Calculations on hexagonal ScNb3O6 in No. 189 with hybrid DFT (HSE06) yield an energy of formation of -2.82 eV per atom.

With r2SCAN+rVV10, we obtain for orthorhombic Tl2Mg3Te4 in No. 72 an energy of formation of -0.75 eV per atom.

Calculations on triclinic Hg2VO3 in No. 2 with DFT (r2SCAN) yield an energy of formation of -1.56 eV per atom.

Calculations on rhombohedral Sc2Pt3Zn14 in No. 166 (no spin) with DFT (r2SCAN) yield an energy of formation of -0.43 eV per atom.

Calculations on rhombohedral Hf6NbN7 in No. 160 with DFT (r2SCAN) yield an energy of formation of -1.82 eV per atom.

Calculations on monoclinic CsAlSi7P2 in No. 11 with hybrid DFT (HSE06) yield an energy of formation of -0.19 eV per atom.

With DFT (r2SCAN), we obtain for tetragonal FeGa2N3 in No. 119 an energy of formation of -0.44 eV per atom.

Calculations on monoclinic BaMnAlF7 in No. 15 with r2SCAN+U yield an energy of formation of -3.75 eV per atom.

Calculations on monoclinic CdZnAs4 in No. 7 with r2SCAN+rVV10 yield an energy of formation of -0.14 eV per atom.

With r2SCANh, we obtain for Ga2Te in P41212 an energy of formation of -0.21 eV per atom.

Calculations on triclinic Ca2Hf5O12 in No. 1 with hybrid DFT (HSE06) yield an energy of formation of -3.53 eV per atom.

With r2SCAN+rVV10, we obtain for orthorhombic MgReB4 in No. 55 (no spin) an energy of formation of -0.22 eV per atom.

Calculations on rhombohedral Cs2Pd3PtSe6 in No. 166 with r2SCAN+rVV10 yield an energy of formation of -0.75 eV per atom.

With DFT (r2SCAN), we obtain for hexagonal Sc2ZrN3 in No. 194 an energy of formation of -2.09 eV per atom.

With r2SCAN+U+rVV10, we obtain for trigonal Mg7MnO6(AsO4)2 in No. 143 an energy of formation of -2.44 eV per atom.

With DFT (r2SCAN), we obtain for orthorhombic Li16Cu32GaGe3Si12 in No. 69 an energy of formation of -0.20 eV per atom.

Calculations on monoclinic KVCl6 in No. 15 with DFT (r2SCAN) yield an energy of formation of -1.47 eV per atom.

Calculations on monoclinic diboron tetrafluoride in No. 14 with HSE06+D3 yield an energy of formation of -2.46 eV per atom.

With rev-vdW-DF2, we obtain for rhombohedral nitrogen trifluoride in No. 161 an energy of formation of -0.53 eV per atom.

With DFT (r2SCAN), we obtain for tetragonal ZnSiS3 in No. 136 an energy of formation of -0.84 eV per atom.

With DFT (r2SCAN), we obtain for rhombohedral MoHS in No. 160 an energy of formation of -0.15 eV per atom.

With r2SCAN+rVV10, we obtain for rhombohedral NaBiTeSe in No. 166 an energy of formation of -0.74 eV per atom.

Calculations on monoclinic copper metavanadate in No. 14 with r2SCANh yield an energy of formation of -2.11 eV per atom.

With DFT (r2SCAN), we obtain for RbBiO3 in Pm-3m an energy of formation of -1.18 eV per atom.